| crystal | system | theory | remark | offset ΔQ of the potential energy curve minima for charge states +3 and +2 [amu^½ Å] | max. atomic displacement, +3/+2 [angstrom] |
|---|---|---|---|---|---|
| B4 ZnO | vacancy–In complex (V_O–In_Zn), spin state with total moment 0 μB for defect charge +3 and 1 μB for defect charge +2, metastable form of the defect at charge +3 | r2SCAN meta-GGA | one charge is never the lowest (negative U); the pair isn't bound at some charges; one charge would lose its carrier to a band | 7.33 | 0.59 |